DFT results

- AuAl2 in Fm-3m, dissolved Mg, rich limits set by the pure elements or spontaneous vacancies, ignoring other compounds: PBEsol on r2SCAN geometries (remark: the same calculation in r2SCAN missed its lab check) activation energy for Al-vacancy-mediated diffusion at equilibrium under Au-rich conditions, referenced to the most stable site 2.19 eV, equilibrium activation energy Q for diffusion via Al vacancies in the Al-rich limit, measured from its lowest-energy site 2.87 eV